First-principles data

r2SCAN gives a Ga atom (bonded to 4 O; 3.17 Å from the defect) at an O vacancy holding one H (charge +1; as H on metal; the missing O was bonded to 2 In and 1 Zn; nearest metals In at 2.0 Å, In at 2.1 Å, Zn at 2.2 Å, Zn at 3.1 Å and Ga at 3.2 Å) in low-density amorphous structure of InGaZnO4 at 5.24 grams per cubic centimetre (remark: such values missed their lab check; a learned potential made the glass) a ⁷¹Ga C_Q of 22.2 MHz and a η_Q of 0.75.